When an unsupported 6-cation-layer ZrO2 (100) slab cleaved from the antipolar Pbca phase (indices for (a, b, c) = (10.1, 5.3, 5.1) Å, 1 H2O(ads) per 27 Å² on each side) is calculated with PBEsol on r2SCAN+rVV10 geometries (remark: the same calculation in r2SCAN+rVV10 missed its lab check; the bare film is only metastable), the mean H2O uptake energy per molecule, relative to the adsorbate-free film (negative if downhill) is -1.725 eV.

We ran binary-encounter-Bethe (BEB) theory on G0W0 levels//ωB97X-D3(BJ) on gaseous TiF4(OMe2) (name: (dimethyl ether)tetrafluorotitanium) (remark: not checked against measurements) and found that its peak electron-impact TICS is 15.2 Å² and its electron impact energy at maximum σ_ion is 102 eV.

We ran ωB97M-V/SMD//B3LYP-D4 on the aqueous cleavage of the Sn-O bond of Sn(CH3)(OH)2-OSn(OH)2CH3 (a cluster model of a tin-oxo resist) by F⁻ (3 further explicit waters, etchant at 1 mol/L, a path on which the metal first binds the new group) (remark: this method missed its lab check; includes the metal's uptake of water; the metal may hold too few waters; forms with a further bridge, which can be much lower, were left out) and found that its relative electronic energy of the pre-reactive complex (separated reactants set to zero) is -82.1 kJ mol⁻¹ and its electronic energy change from the isolated reactants to the product complex is -96.5 kJ mol⁻¹.

We ran TASK on r2SCAN+rVV10 geometries on a ferroelectric Pca2_1 Hf0.5Zr0.5O2(001) film sandwiched between Mo(110) electrodes under short-circuit conditions (8 cation planes thick, ordered alloy, bcc Mo strained to fit the film, abrupt single-domain model, polarization counted from cubic fluorite, with W in place of all the outermost cations and 1 O added for each outermost cation at its top interface, polarized toward the top interface) (remark: not checked against measurements) and found that its internal electric field along the film normal (positive along the polarization) is 0.5 MV/cm.

We ran r2SCAN+rVV10 on a 3-atom Sb cluster on bare C54-TiSi2(001) (lowest form found, including any reaction with the surface) (remark: this method missed its lab check; it reacts with the surface, and a lower structure may well be missing; the thin slab distorts; the surface is metastable, as it has a lower form) and found that its binding energy per atom relative to isolated adatoms (positive = bound) is -0.41 eV and its mean adsorption energy per atom relative to free atoms (positive = exothermic) is 3.77 eV.

We ran RPBE//r2SCAN+rVV10 on the etch step *Al + *OH + HF(g) → *Al-F + H2O(g) (HF turning OH into H2O; once the site has reacted with 1 HF) on clean α-Al2O3(1-102) surface (supercell cross-section 1.22 nm²) (remark: not checked against measurements; a better way to the gas may need less; a lower path may exist) and found that its max(E_later − E_earlier) over all pairs of states on the reaction pathway, desorption included is 1.86 eV.

We ran optB88-vdW//rev-vdW-DF2 on the reaction chd* → cyclo[CH2CHCHCHCHCH]* + H* on Ru(0001) precovered with 5.9 CH3 per nm² (1.02 nm² cell, chd: 1,3-cyclohexadiene) (remark: the same calculation in rev-vdW-DF2 missed its lab check on clean surfaces' barriers; any barrier to entering the layer is left out) and found that its ETS − E(gas-phase reactant) is -0.99 eV.

We ran HSE06 (relaxed in HSE06) on single hydrogen atom at an oxygen vacancy site in amorphous In-W-Zn oxide, cation ratio In:W:Zn = 3:1:2 (average over sites) (remark: a learned potential made the glass; not checked against measurements) and found that its H incorporation energy per atom in the vacancy, referenced to H2 gas, charge 0 when empty and +1 when filled, Fermi level at the CBM (negative is favorable) is 0.28 eV and its H incorporation energy per atom in the vacancy, referenced to H2 gas, charge +2 when empty and +1 when filled, Fermi level at the CBM (negative is favorable) is -0.82 eV.

We ran PBEsol on wurtzite AlN with Ti on 2.08% of the cation sites and C on 2.08% of the anion sites (zero stress, single Al47TiCN47 SQS, homogeneous polarization switching via the nonpolar h-BN-like phase) (remark: not checked against measurements) and found that its barrier height for polarization switching is 182.8 meV per formula unit, its energy of the switched state relative to the initial state, with the dopant sites unchanged is 7.3 meV per formula unit and its Ps along c (ΔP/2) is 132.8 μC/cm2.

We ran PBEsol on the band of the antisymmetric N-C stretch of CH3 bonded to N (mixed with the rock of CH3 bonded to N; 2 modes per cell) at the reacting site after the step Si-H* + Hf(NMe2)4 → Si-Hf(NMe2)3* + HNMe2 on hydrogen-terminated Si-face 4H-SiC(0001) surface (one H on each surface Si) (supercell cross-section 1.0 nm²) (remark: the product may have lower forms) and found that its harmonic band position averaged over modes with intensities as weights is 1167 1/cm.

We ran r²SCAN on interstitial H in non-crystalline Ga-Zn oxide of metal ratio Ga:Zn = 1:5 (number of atoms: 150, sample index: 2) (remark: a learned potential made the glass; not checked against measurements) and found that its E_mean over all O sites − E_min (lowest found), charge state +1 is 1.17 eV.

When an O atom (bonded to 3 In and 1 Zn; 3.43 Å from the defect) at an O vacancy with one H 4.6 Å away (charge +1; as H on metal; the missing O was bonded to 1 In and 3 Zn; the metals nearest to the vacant site are Zn at 1.9 Å, Zn at 2.3 Å, In at 2.6 Å, Zn at 2.9 Å and Ga at 3.2 Å) in a-InGaZnO4 cooled at a rate of 270 × 10¹² K/s is calculated with LAK on r2SCAN geometries (remark: such values missed their lab check; a learned potential made the glass; includes a lasting rearrangement of the glass), the ¹⁷O quadrupolar coupling constant C_Q is 2.81 MHz.

We ran HSE06 ΔSCF on r2SCAN+rVV10 geometries on a surface As atom (bonded to 2 Ga, and to O of the adsorbate; 0.1 Å above the adsorbate-free surface's top heavy atom) beside reacted H2O2 (split into H2O (on Ga) and O (on As and Ga)) on clean GaAs(110) surface (adsorbate coverage of 0.74 per nm²) (remark: its lab check passed, but had no case like this; other products may be lower) and found that its As 3d5/2 chemical shift referenced to the substrate's own As 3d5/2 line is 0.52 eV.

When the reaction O-H* + Ti(OiPr)4 → O-Ti(OiPr)3* + iPrOH (first ligand exchange) on hydroxylated β-Ga2O3(010), with 5.8 terminal OH and 5.8 bridging OH per nm² (1.37 nm² cell) is calculated with rev-vdW-DF2//r2SCAN+rVV10 (remark: r2SCAN+rVV10 missed its lab check on barriers; crowded by its periodic images), the forward reaction barrier from the adsorbed state is 0.12 eV, the transition state energy with respect to the isolated reactants is -1.28 eV and the Ea,rev (from adsorbed products) is 0.18 eV.

We ran HSE06 on a S substitutional on O paired with a Ta substitutional on Hf in monoclinic HfO2 (space group P2_1/c) (charge 0, spin 1/2, on the O site with 3 Hf at a mean 2.08 Å, about C1 symmetry, nucleus: Hf with 7 O at 2.04 to 2.23 Å, 3.49 Å from the atom with the most spin) (remark: hardly checked against measurements for such a metal; the isotropic part lacks core polarization) and found that its smallest-magnitude principal value of the ¹⁷⁷Hf hyperfine tensor is 12.6 MHz, its ¹⁷⁷Hf principal hyperfine coupling constant (middle by magnitude) is 13.6 MHz and its largest-magnitude principal value of the ¹⁷⁷Hf hyperfine tensor is 14.3 MHz.

We ran r2SCAN with HSE06 band edges on interstitial Mn in ZrSiO4 (space group I41/amd) (remark: a lower state may be missing; the carriers may be the host's own; a charge may not be stable; a further charge may be stable) and found that its lowest stable charge state q is -3 e.